Task: estimate the hybrid DFT (HSE06) result for Na3GdI3Br3 (#146).
Answer: computed band gap 4.22 eV

Task: estimate the r2SCAN+U+rVV10 result for NpTiCl6 (#12).
Answer: net magnetization 0.62 μ_B/atom